Mo(110), with half a layer of O in threefold hollows (2×1), then modified (added Cl: 3.6 per nm²), recoil ejection of Cl from the surface, kick along the outward normal to the Cl atom, which has 3 Cl-Mo bonds to the surface and is outermost, 1.12 nm² cell at 0 K; r²SCAN molecular dynamics (remark: not checked against measurements); estimated final outward KE of ejected Cl following a recoil of 4.289 eV: 0.12 eV; estimated final outward KE of ejected Cl following a recoil of 5.994 eV: 1.86 eV